Within PBE+SOC, Cd1 Se1 Te1 Zn1 (R3m) (biaxial ε_∥ = -1.2%, (10-10) plane) is found to have a computed band gap of 0.44 eV. Within PBE, Ge1 Mo1 Si5 W2 (Cm) is found to have an energy of formation of -0.31 eV per atom. Within EAM (force field), Co1 Fe2 Pt1 (Immm) is found to have a bulk modulus of 247 GPa. Within PBEsol, GeSiO4 (P2) is found to have a mean distance from the Ge site to its 4 nearest neighbours of 1.760 Å.